{"formula": "NaAgF2", "sg": "P2_1/m, no. 11", "xc": "r2SCAN", "minimum first-shell distance around Ag [Å]": 2.343, "d_max from Ag to its first coordination shell [Å]": 2.881}